DFT-HSE06 predicts that silver platinum bromide (Ag2PtBr6) [P-31m, No. 162] has a calculated energy gap of 1.23 eV.

DFT-r2SCAN predicts that Sc2Nb6C7 [P4332] (no spin) has a calculated energy gap of 0.00 eV.

DFT-HSE06 predicts that BiGeSbSe4 [R3m, No. 160] has a calculated energy gap of 0.63 eV.

r²SCAN+rVV10 gives barium vanadium nitride (Ba2VN3) [Cc, No. 9] a calculated energy gap of 2.04 eV.

DFT-HSE06 predicts that NaScTi2O6 [P21/m] has a calculated energy gap of 4.26 eV.

r²SCAN+D4 predicts that MoPTe [P63/mmc, No. 194] has a calculated energy gap of 1.01 eV.

DFT-HSE06 predicts that NbO2I [Pnma, No. 62] has a calculated energy gap of 1.67 eV.

vdW-DF3-opt2 gives BaF (barium monofluoride) [P4/nmm, No. 129] a calculated energy gap of 0.00 eV.

DFT-r2SCAN predicts that rubidium calcium iridium hydride (RbCaIrH6) [R3m, No. 160] has a calculated energy gap of 3.74 eV.

DFT-HSE06 predicts that rubidium palladium selenide (Rb2PdSe2) [Immm, No. 71] has a calculated energy gap of 1.83 eV.

DFT-HSE06 gives Ba4N2BrF [R-3m] a calculated energy gap of 1.88 eV.

DFT-PBEsol predicts that Au2Zn2Sb [I4/mmm] has a calculated energy gap of 0.00 eV.